{"formula": "Ru₁₁MnLa₆Sb₁₂", "sg": "Cmm2, orthorhombic", "xc": "r2SCAN", "cell parameter a [Å]": 6.472, "unit cell dimension b [Å]": 19.41, "c lattice constant [Å]": 10.41}
{"formula": "Co₄IrTi", "sg": "F-43m, cubic", "case": "iron substitutional on cobalt (Fe_Co), sublattice concentration 1/16", "xc": "r2SCAN", "remark": "doubtful", "cell parameter a [Å]": 6.631, "mean dopant-site bond length (CN = 6) [Å]": 2.350, "ΔV/V (per-atom volumes) [%]": 0.310}
{"formula": "Ga₃Zn₃Zr₂", "sg": "Pmmm, orthorhombic", "case": "thallium substitutional on gallium (Tl_Ga) (next to 2 Ga, 6 Zn and 4 Zr), sublattice concentration 1/12", "xc": "r2SCAN", "cell parameter a [Å]": 4.026, "unit cell dimension b [Å]": 4.069, "c lattice constant [Å]": 8.160, "mean dopant-site bond length (CN = 12) [Å]": 2.940, "ΔV/V (per-atom volumes) [%]": 1.725}
{"formula": "gamma-Mg₂SiO₄", "case": "iridium substitutional on magnesium (Ir_Mg), sublattice concentration 1/8", "xc": "r2SCAN", "cell parameter a [Å]": 8.133, "mean dopant-site bond length (CN = 6) [Å]": 2.170, "ΔV/V (per-atom volumes) [%]": 2.607}
{"formula": "La2SnSe5", "sg": "Pbam", "xc": "r2SCAN", "cell parameter a [Å]": 8.307, "unit cell dimension b [Å]": 11.86, "c lattice constant [Å]": 4.210, "density [g/cm3]": 6.338, "avg. NN distance r_NN [Å]": 2.822, "closest atom–atom distance [Å]": 2.706, "observed": "La2SnSe5 (tetragonal): density = 6.23 g/cm³"}
{"formula": "FeCo4Ni2", "sg": "R3m", "xc": "PBEsol", "cell parameter a [Å]": 2.453, "c lattice constant [Å]": 42.34, "density [g/cm3]": 9.237, "avg. NN distance r_NN [Å]": 2.447, "closest atom–atom distance [Å]": 2.431}
{"formula": "Zn₂AgMg₅", "sg": "I4/mcm, tetragonal", "case": "cadmium substitutional on zinc (Cd_Zn), dopant: Cd, 12.5%", "xc": "r2SCAN", "remark": "doubtful: the k-mesh, or the interpolation on it, may be too coarse", "cell parameter a [Å]": 7.074, "c lattice constant [Å]": 12.56}
{"formula": "Zn₂CdO₃", "sg": "Cc, monoclinic", "case": "nitrogen substitutional on oxygen (N_O) (site 1 of 3), sublattice concentration 1/18", "xc": "r2SCAN", "cell parameter a [Å]": 5.756, "unit cell dimension b [Å]": 10.11, "c lattice constant [Å]": 5.734, "mean dopant-site bond length (CN = 4) [Å]": 2.023, "ΔV/V (per-atom volumes) [%]": 0.076}